DFT results

[r²SCAN] full-Heusler Co₂CrAl: maximum local moment m_max = 1.53 μB, μ0M = 0.77 T, absolute spin polarisation at the Fermi level = 97 %, energy of the lowest non-ferromagnetic order relative to the ferromagnetic state = 33 meV per magnetic atom; vs experimental value: saturation moment per atom 0.325 μB (approximate value, sample possibly site-disordered)
[HSE] LiBiSeI2 (P3c1): calculated E_gap = 1.69 eV
[G0W0@r2SCAN] tetragonal Y₂VO₄(AsO₄) (I4̄m2, no. 119): minimum direct gap from r²SCAN-based G₀W₀ = 6.01 eV, energy difference between the lowest direct and fundamental quasiparticle gaps (G₀W₀, r²SCAN starting point) = 0.00 eV
[r²SCAN] orthorhombic Ti₂CoAl₃ (Pmm2, no. 25) (remark: the magnetic order is undecided): maximum local moment m_max = 0.93 μB, μ0M = 0.01 T, absolute spin polarisation at the Fermi level = 5 %, energy of the lowest non-ferromagnetic order relative to the ferromagnetic state = -4 meV per magnetic atom